Computed values

When Ba6Sm2CoAl3O15 [Cc] is calculated with r²SCAN, the E_f is -3.08 eV per atom.